TaPdAl2 (P4/mmm, tetragonal) was studied in DFT (r2SCAN), where its Ta-site V_zz equals 16.2 ×10²¹ V/m², its EFG asymmetry (Ta) equals 0.00, its magnitude of the Ta quadrupole coupling constant equals 1244 MHz, its highest nuclear quadrupole resonance frequency of tantalum equals 267 MHz, its Pd-site V_zz equals 6.27 ×10²¹ V/m² and its EFG asymmetry (Pd) equals 0.00.
Rb2NiCo2S4 (Fmmm, orthorhombic) was studied in hybrid DFT (HSE06), where its calculated band-gap energy equals 2.32 eV.